Computed values

1. MgBe3P2N6 (P1): r²SCAN (remark: doubtful) electron effective mass m* 0.59 m_e
2. GaBiTe3 (Cmc21, #36): r2SCAN+D3(BJ) (remark: doubtful) electron effective mass m* 0.30 m_e
3. InAl3Se8 (Cm, #8): PBEsol+D3(BJ) electron effective mass m* 0.60 m_e
4. Be3Zn2Se5 (R3m): r²SCAN electron effective mass m* 0.37 m_e
5. Li4BaN2 (I41/amd): PBEsol+D3 electron effective mass m* 0.29 m_e
6. InAl3O4 (Amm2, #38): PBEsol electron effective mass m* 0.99 m_e
7. AlGa3SnSb2Te (Cm): PBEsol (remark: doubtful: the gap is so narrow that the bands may be inverted) electron effective mass m* 0.03 m_e
8. ZnCu2Br4 (P-42m, #111): TASK electron effective mass m* 0.35 m_e
9. TiSi3C4 (P3m1, #156): TASK electron effective mass m* 0.90 m_e
10. SnIrV (F-43m, #216): HSE06 electron effective mass m* 0.49 m_e
11. Mg3GeS4 (I-42m, #121): r²SCAN electron effective mass m* 0.54 m_e
12. GaHg2NaS4 (I-42m, #121): HSE06 electron effective mass m* 0.16 m_e
13. NbTaSc2O8 (P-1, #2): PBEsol electron effective mass m* 0.68 m_e
14. InNaCs2I4 (P2/m, #10): r²SCAN electron effective mass m* 0.57 m_e
15. GaAlIn2Ba4O10 (Imm2, #44): r²SCAN electron effective mass m* 0.29 m_e
16. Ca3S2Te (P-3m1): PBEsol electron effective mass m* 0.37 m_e
17. HfCaSiO5 (C2/c, #15): r2SCAN+D3(BJ)-ATM electron effective mass m* 0.81 m_e
18. Na2LaBiSe4 (P2/m): r²SCAN (remark: doubtful) electron effective mass m* 0.33 m_e
19. Sr2CaBN3 (P4/mmm): HLE17 electron effective mass m* 0.39 m_e
20. Na2InScS4 (P-3m1): r²SCAN electron effective mass m* 0.71 m_e
21. TiSrBaSe4 (P21/m, #11): r²SCAN electron effective mass m* 1.40 m_e
22. Rb2HSeI (P21/m, #11): LDA electron effective mass m* 0.32 m_e
23. ZnIn3PTe3Se (P1): BEEF-vdW electron effective mass m* 0.08 m_e
24. SrAgCO3F (P-6m2, #187): PBEsol electron effective mass m* 0.76 m_e
25. Zn3MoN4 (I-42m): LDA (remark: doubtful) electron effective mass m* 0.62 m_e
26. LiCuP2 (C2/m): r2SCAN-L (remark: doubtful: the gap is so narrow that the bands may be inverted) electron effective mass m* 0.30 m_e
27. Sn2Pb3SeTe4 (I4mm, #107): MS-B86bl electron effective mass m* 0.71 m_e
28. Ba2PtO4 (Pbam): r2SCAN+rVV10 (remark: doubtful) electron effective mass m* 1.78 m_e
29. Al2In3P5 (R3m, #160): r²SCAN electron effective mass m* 0.38 m_e
30. Pt3Zr3GeSi2 (Imm2, #44): r²SCAN (remark: doubtful) electron effective mass m* 1.13 m_e
31. RbCsTe (P42/mmc, #131): rSCAN electron effective mass m* 0.32 m_e
32. Cu2Sr2SSeF2 (P4mm, #99): EV93 electron effective mass m* 0.37 m_e